First-principles data

| Compound | Space group | Functional | ρ_calc [g/cm^3] | Mean nearest-neighbour distance [angstrom] | Cell parameter a [angstrom] | Unit-cell edge length c [angstrom] | Mean bond length between the Os site and its 12 nearest neighbours [angstrom] |
|---|---|---|---|---|---|---|---|
| intermetallic OsPt₄Ni₃ | I4/mmm | r²SCAN | 17.62 | 2.639 | 3.811 | 14.88 | 2.685 |